Within ωB97X-D3(BJ), the gas-phase addition Ta((CH3)3CN)(N(CH3)2)3 + SiH4 → Ta((CH3)3CNH)(N(CH3)2)3(SiH3) is found to have a charge on the tantalum centre in the product by Hirshfeld partitioning of 0.61 e.